crystal, space group, functional, heat of formation [eV/atom]
InGa4AlN6, P3m1, DFT (PBEsol), -0.61